First-principles data

Compound & System & Method & Remark & E_seg at the most stable segregation site, relative to a substitutional site in bulk NiAl (negative if bound) [eV] \\
\hline
Ru_Al at the Σ5 (210)[001] STGB of CsCl-type NiAl & A = 0.73 nm² per solute & DFT (PBEsol) & not checked against measurements & -1.08 \\